First-principles data

Within PBEsol ΔSCF on r²SCAN+rVV10 geometries, a C atom (in a molecule with no bond to the surface; bonded to H, C and N; one of 2 alike) of intact adsorbed 1,3-dimethylimidazol-2-ylidene on α-cristobalite SiO2(101) with OSiMe3 and OH coverages of 2.4 and 2.4 nm⁻² (adsorption density 0.61 nm⁻²) (remark: its lab check passed, but had no case like this; one of several forms of this termination) is found to have a binding energy Eb of the carbon 1s level with respect to the vacuum level of the surface without adsorbates (calibrated to one measured line) of 291.00 eV.

A C atom (bonded to 3 H and In, and to Zr of the surface) of intact adsorbed InMe3 on bare monoclinic ZrO2(-111) (coverage 0.75 per nm²) was studied in PBEsol ΔSCF on r²SCAN+rVV10 geometries (remark: its lab check passed, but had no case like this), where its binding energy Eb of the carbon 1s level with respect to the vacuum level of the surface without adsorbates (calibrated to one measured line) equals 288.49 eV.

Within r²SCAN ΔSCF on r²SCAN+rVV10 geometries, a C atom (in C6H15O3Si; bonded to 3 H and C; one of 3 alike) of reacted Si(OEt)4 (split into C6H15FO3Si (with F from the slab, with no bond to the surface) and C2H5O (on Si)) on Si(100)-(2×1), with one F on each dimer atom (coverage 0.85 per nm²) (remark: its lab check passed, but had no case like this; other products may be lower) is found to have a binding energy Eb of the carbon 1s level with respect to the vacuum level of the surface without adsorbates (calibrated to one measured line) of 290.26 eV.

A C atom (bonded to 2 H, C and Al; one of 2 alike) of intact adsorbed AlEt3 on bare anatase TiO2(101) (coverage 0.86 per nm²) was studied in r²SCAN ΔSCF on r²SCAN+rVV10 geometries (remark: its lab check passed, but had no case like this; at best metastable, as a reacted form is lower), where its binding energy Eb of the carbon 1s level with respect to the vacuum level of the surface without adsorbates (calibrated to one measured line) equals 288.12 eV.